compound; symmetry; method; average Drude plasma frequency [eV]
Ag2Hg; Immm, no. 71; r2SCAN+rVV10, from the Fermi surface; 8.87
Ta5CN4; P-6m2, no. 187; r2SCAN, from the Fermi surface; 3.34
Tb3ZrS6; Pnnm, no. 58; r2SCAN+rVV10, from the Fermi surface; 1.94
V2CSb; P63/mmc, no. 194; r2SCAN, from the Fermi surface; 3.41
CdIn; P4/nmm, no. 129; r2SCAN+rVV10, from the Fermi surface; 8.97
Cu2Si2As3P; C2; r2SCAN, from the Fermi surface; 3.62
IrPt3Ag4As; Amm2; r2SCAN+rVV10, from the Fermi surface; 5.17
L12 AgAu3; Pm-3m; r2SCAN, from the Fermi surface; 8.53